r²SCAN gives PaUCo2 (space group P2221) a Fermi velocity of 1.82 10⁵ m/s.
r2SCAN+rVV10 gives LiMg2InTe3 (space group P3m1) a calculated band gap Eg of 1.40 eV.
r2SCAN+D4 predicts that TiS3 (space group P21/m) has a magnetization M of 0.00 Bohr magnetons per atom.
r2SCAN+rVV10 gives CdY4Cl12 (space group C2/m) a calculated band gap Eg of 0.80 eV.
r²SCAN gives SmPdP (space group P63/mmc) a ΔEf of -1.40 eV per atom.
r2SCAN, for the best-conducting or the mean polarisation predicts that Lu4SeS4 (space group I4/m) has a lowest plasmon energy for the most conductive or the average polarisation of 2.09 eV.
r2SCAN, for one domain at 0 K predicts that hexagonal K2GeF6 (space group P6_3mc) has an unsigned longitudinal piezoelectric modulus d in the c direction of 1.7 pC/N.
r2SCAN, from the optical spectrum gives LuPt2Ga2 (space group I4/mmm) a Drude plasma frequency of 6.35 eV.